DFT results

With DD-PBE0 on HSE06 geometries, we obtain for S$_\text{N}$ in beta-Si$_{3}$N$_{4}$ (charge -2, spin 1/2, on the N site with 3 Si at a mean 1.74 Å, about C1 symmetry, nucleus: Si with 4 N at 1.69 to 1.75 Å, 5.46 Å from the atom with the most spin) (remark: this charge is never the stable one; the isotropic part lacks core polarization) a ²⁹Si isotropic hyperfine coupling constant of -18.1 MHz and a ²⁹Si anisotropic hyperfine parameter b (with A∥ = a + 2b) of -1.04 MHz. Calculations on a v$_\text{Si}$-F$_\text{C}$ pair in 4H-SiC in P6$_{3}$mc, #186 (4H polytype, charge +1, spin 1, on the hexagonal site of Si and the quasi-cubic site of C, about Cs symmetry, nucleus: Si with 4 C at 1.83 to 1.90 Å, 1.83 Å from the atom with the most spin, mean of 2 alike, the lower in isotropic coupling's size of 2 such) with HSE06 hybrid DFT (remark: the isotropic part lacks core polarization) yield a ²⁹Si isotropic hyperfine coupling constant of 10.4 MHz and a ²⁹Si anisotropic hyperfine parameter b (with A∥ = a + 2b) of -0.59 MHz. Calculations on Cd on Si's site in diamond cubic Si in Fd-3m (charge -1, spin 1/2, about Cs symmetry, nucleus: Si with 4 Si at 2.36 Å, 5.84 Å from the atom with the most spin, mean of 2 alike) with r²SCAN on HSE06 geometries (remark: sensitive to the k-mesh; the isotropic part lacks core polarization) yield a ²⁹Si isotropic hyperfine coupling constant of -9.36 MHz and a ²⁹Si anisotropic hyperfine parameter b (with A∥ = a + 2b) of -1.95 MHz. Calculations on a H$_\text{i}$-v$_\text{Si}$ pair in low quartz (SiO$_{2}$) (charge +1, spin 1, about C1 symmetry, nucleus: Si with 4 O at 1.61 to 1.70 Å, 3.7 Å from the atom with the most spin) with HSE06 hybrid DFT (remark: the isotropic part lacks core polarization) yield a ²⁹Si isotropic hyperfine coupling constant of -0.15 MHz and a ²⁹Si anisotropic hyperfine parameter b (with A∥ = a + 2b) of -0.26 MHz.